1. Hf<sub>2</sub>Sn<sub>3</sub>S<sub>2</sub>Se<sub>8</sub> (P3m1), under biaxial strain of +4.5% in the (0001) plane: rev-vdW-DF2 energy relative to the unstrained cell 35.58 meV/atom, mean in-plane stress, positive in tension 4.696 GPa
2. Co<sub>2</sub>NiAg<sub>3</sub> (P3m1), under biaxial strain of +2% in the (0001) plane: DFT-PBEsol (remark: doubtful) energy relative to the unstrained cell 10.11 meV/atom
3. CsInBiH (P3m1), (0001) plane strained biaxially by +2%, remaining dimensions unchanged: BLYP energy relative to the unstrained cell 4.102 meV/atom, mean in-plane stress, positive in tension 0.837 GPa
4. TaZn<sub>7</sub> (Fm-3m), uniaxial strain ε = -1.5% along [111]: DFT (r2SCAN) (remark: doubtful) energy relative to the unstrained cell 1.699 meV/atom
5. LuCoGa5 (P4/mmm), -1.6% uniaxial strain along [110]: MACE-MPA-0 (machine-learned potential) energy relative to the unstrained cell 1.638 meV/atom, uniaxial stress, positive in tension -1.961 GPa
6. Pt3Al (Pm-3m), +2% biaxial strain in the (111) plane, other dimensions held: DFT (r2SCAN) (remark: doubtful) energy relative to the unstrained cell 19.84 meV/atom
7. Sb<sub>2</sub>Si<sub>3</sub>S<sub>9</sub> (P6<sub>3</sub>/m), under biaxial strain of -2% in the (0001) plane: PET-MAD-S 1.6+D3(BJ) (machine-learned potential) energy relative to the unstrained cell 3.681 meV/atom, mean in-plane stress, positive in tension -1.171 GPa
8. Ca<sub>2</sub>ZnNSb (P2<sub>1</sub>/m), under biaxial strain of +0.5% in the (100) plane: PET-OMAD-S (machine-learned potential) energy relative to the unstrained cell 0.361 meV/atom, mean in-plane stress, positive in tension 0.518 GPa
9. Li<sub>2</sub>CaPbCl<sub>6</sub> (R3), uniaxial [0001] strain of +3%, laterally clamped: DFT-PBEsol energy relative to the unstrained cell 1.671 meV/atom, uniaxial stress, positive in tension 0.914 GPa
10. Hf<sub>4</sub>Pt<sub>2</sub>In<sub>5</sub> (P2/m), under biaxial strain of -1.5% in the (001) plane: PET-OMAD-S (machine-learned potential) energy relative to the unstrained cell 2.027 meV/atom, mean in-plane stress, positive in tension -1.361 GPa
11. Cu2CdGeSe2Te2 (C2), -1.6% biaxial strain in the (010) plane: DFT (r2SCAN) energy relative to the unstrained cell 2.861 meV/atom, mean in-plane stress, positive in tension -1.060 GPa
12. Y<sub>3</sub>PbC (Pm-3m), under biaxial strain of -0.8% in the (110) plane: PET-MAD-S 1.6 (machine-learned potential) energy relative to the unstrained cell 1.713 meV/atom, mean in-plane stress, positive in tension -1.449 GPa